{"formula": "GeTa4Te4", "sg": "Ibam, #72", "xc": "hybrid DFT (HSE06)", "calculated E_gap [eV]": 0.00}
{"formula": "Ta8SbSe", "sg": "Pmm2, #25", "xc": "DFT (r2SCAN)", "heat of formation [eV per atom]": -0.08}
{"formula": "Sc5HfSe8", "sg": "Immm, #71", "xc": "DFT (r2SCAN)", "cell volume per atom [Å3/atom]": 22.6}
{"formula": "Pd4In3GaSb4", "sg": "P-43m, #215", "xc": "DFT (r2SCAN)", "shear elastic modulus [GPa]": 23, "modulus of elasticity [GPa]": 64}
{"formula": "(112) TiAl2Si surface", "sg": "Pmma, #51", "xc": "DFT (r2SCAN)", "E_surf [J/m²]": 1.07}
{"formula": "TiTa2AlB4", "sg": "P63/mmc", "xc": "DFT (r2SCAN)", "calculated density [g/cm³]": 9.12, "energy relative to competing phases [meV/atom]": 52, "cohesive energy Ec [eV per atom]": 6.94, "electronic density of states at the Fermi level N(EF) [per eV per atom]": 0.23}
{"formula": "Cs2AgYCl6", "sg": "Fm-3m", "xc": "r2SCAN+rVV10", "self-trapping energy for holes [eV]": 0.61, "hole polaron level above the VBM [eV]": 1.41}
{"formula": "Ca16La7Sb8AsO48", "sg": "P1, #1", "xc": "r2SCANh", "calculated density [g/cm³]": 5.13, "energy relative to competing phases [meV/atom]": 77}